HSE gives CsI2 (C2/m) a theoretical VBM–CBM gap of 2.23 eV.
GGA-PBEsol gives tetragonal CoNiTe2O2 (P4mm) ((001)-plane biaxial strain: +2.4%, cell clamped out of plane) an average distance from each atom to its closest neighbor of 2.128 angstrom, a minimum first-shell distance around Ni of 1.946 angstrom and a longest Ni–neighbour distance in the first coordination sphere of 1.946 angstrom.
DFT-LDA predicts that ScAl3GeO8 (Cm) (remark: doubtful: it includes the strain energy of another functional's geometry) has a formation enthalpy of -3.14 eV atom⁻¹.
GGA-PBEsol gives Ti6RhNi (Pm-3) a frequency of the lowest Γ-point optical mode (negative values denote imaginary frequencies) of 136.8 cm-1.
GGA-PBEsol predicts that monoclinic K4Au4SeS3 (Pm) has a polycrystalline shear wave velocity of 0.980 km s⁻¹ and a Debye temperature (elastic) of 104.0 K.
PET-OMat-S (machine-learned potential) predicts that hexagonal YAu5 (P-62m) has a volume per atom of 19.5 Å³/atom.
HSE predicts that Nb2Pd (I4/mcm) (-0.8% biaxial strain in the (001) plane) has a frequency of the lowest Γ-point optical mode (negative values denote imaginary frequencies) of 69.50 cm-1.
GGA-PBEsol gives Mg2YBiO6 (R3) a volume per atom of 12.2 Å³/atom.
GGA-PBEsol predicts that hexagonal Ti4ZnC2P (P-6m2) has a volume per atom of 12.8 Å³/atom.
MACE-MPA-0 (machine-learned potential) gives orthorhombic Co4HfNbSi4 (Cmmm) (remark: without LO-TO splitting) a highest optical phonon frequency at Γ of 492 cm-1.
BEEF-vdW gives tetragonal LaGa6Si (P4/mmm) (remark: doubtful) an average DOS within approximately ±0.2 eV of the Fermi level of 0.413 states/eV per atom.
GGA-PBEsol predicts that tetragonal Ti4TaCo3 (P4/mmm) (uniaxial [110] strain of +1.6%, laterally clamped) (remark: without LO-TO splitting) has a highest optical phonon frequency at Γ of 319 cm-1.
GGA-PBEsol predicts that monoclinic Cu2Ga2SO3 (Cm) (in the unit cell of Cu2In2SO3) has a frequency of the lowest Γ-point optical mode (negative values denote imaginary frequencies) of -78.56 cm-1.
PET-OMat-S (machine-learned potential) predicts that Ta2V (P4/nmm) has a volume per atom of 16.8 Å³/atom.
GGA-PBEsol predicts that rhombohedral Be2Zn3Se4Te (R3m) (-3% isotropic strain within the (11-20) plane) has a frequency of the lowest Γ-point optical mode (negative values denote imaginary frequencies) of 37.65 cm-1.
rev-vdW-DF2 gives tetragonal LuCoIrGe2 (I-4m2) a volume per atom of 16.5 Å³/atom.
PET-OMAD-S+D3(BJ) (machine-learned potential) gives tetragonal Sr3Al2O6 (I4/mmm) a compression modulus of 136 GPa.
GAM predicts that tetragonal CsLiI2 (P4/nmm) (under uniaxial strain of -3% in the [001] direction) has a volume per atom of 44.2 Å³/atom.
r²SCAN gives YGe2 (P6/mmm) (remark: without LO-TO splitting) a highest optical phonon frequency at Γ of 200 cm-1.
GGA-PBEsol gives orthorhombic Mg4STe3 (Amm2) a hole conductivity effective mass (directional harmonic mean) of 0.428 m_0, an arithmetic mean of the Voigt and Reuss shear moduli of 12.98 GPa, an aggregate Young's modulus Y (VRH) of 35.14 GPa, a ν (Hill average) of 0.353 and a longitudinal acoustic velocity (polycrystalline average) of 4.042 km s⁻¹.
r²SCAN predicts that SnZrPb2O7 (C2) has a hole conductivity effective mass (directional harmonic mean) of 2.078 m_0.
MACE-MPA-0 (machine-learned potential) predicts that wurtzite-derived ZnSiN2 (-1% isotropic strain within the (001) plane) has a strain energy of 2.978 meV/atom and an average in-plane stress (σ_xx + σ_yy)/2 (tensile > 0) of -4.571 GPa.
B3PW91 predicts that GaAl2As3 (Imm2) (at 1 GPa) has a theoretical smallest direct gap of 2.678 eV.
GGA-PBEsol predicts that orthorhombic Cd2HgS2Te (Imm2) (+1.5% isotropic strain within the (010) plane) has a volume per atom of 28.1 Å³/atom.